Compound & Symmetry & System & Functional & Remark & Result \\
\hline
α-Al2O3 & R-3c & Ca on Al's site next to a vacancy of O, in its lowest form at each charge & HSE06 & not checked against measurements & lowest eigenvalue of the elastic dipole tensor in charge state -1, with the Fermi level at the VBM (positive for lattice expansion) 5.7 eV; middle of the three eigenvalues of the elastic dipole P, charge state q = -1, Fermi level pinned at the VBM, P > 0 for expansion 20.6 eV; largest principal elastic dipole component, q = -1, Fermi level referenced to and set at the VBM (positive sign for lattice dilation) 21.4 eV \\
3C-carborundum & F-43m, cubic & interstitial Ta atom, in the most stable geometry along its diffusion pathway & PBEsol & not checked against measurements & lowest eigenvalue of the elastic dipole tensor in charge state +4, with the Fermi level at the VBM (positive for lattice expansion) 23.3 eV; middle of the three eigenvalues of the elastic dipole P, charge state q = +4, Fermi level pinned at the VBM, P > 0 for expansion 23.9 eV; largest principal elastic dipole component, q = +4, Fermi level referenced to and set at the VBM (positive sign for lattice dilation) 24.7 eV \\
monoclinic hafnium(IV) oxide & P2_1/c, monoclinic & F replacing O adjacent to Zr replacing Hf, charge-state-specific ground-state geometry & r2SCAN & not checked against measurements & lowest eigenvalue of the elastic dipole tensor in charge state -1, with the Fermi level at the VBM (positive for lattice expansion) 1.6 eV; middle of the three eigenvalues of the elastic dipole P, charge state q = -1, Fermi level pinned at the VBM, P > 0 for expansion 3.7 eV; largest principal elastic dipole component, q = -1, Fermi level referenced to and set at the VBM (positive sign for lattice dilation) 11.7 eV \\
low quartz (silicon(IV) oxide) & - & As replacing Si adjacent to S replacing O, charge-state-specific ground-state geometry & r2SCAN & the supercell may bias an open shell's anisotropy; not checked against measurements & lowest principal value of the force dipole tensor at defect charge q = 0 (positive when it dilates the crystal) 2.8 eV; middle principal value of the elastic dipole tensor P_ij at q = 0 (positive = expands the crystal) 7.1 eV; maximum eigenvalue of the elastic dipole tensor P_ij for q = 0 (positive = expansive) 11.2 eV \\
GaN (gallium mononitride) & - & Ge replacing Ga adjacent to the N self-interstitial, charge-state-specific ground-state geometry & DD-r²SCAN & not checked against measurements & lowest eigenvalue of the elastic dipole tensor in charge state +1, with the Fermi level at the VBM (positive for lattice expansion) 8.5 eV; middle of the three eigenvalues of the elastic dipole P, charge state q = +1, Fermi level pinned at the VBM, P > 0 for expansion 13.3 eV; largest principal elastic dipole component, q = +1, Fermi level referenced to and set at the VBM (positive sign for lattice dilation) 21.8 eV \\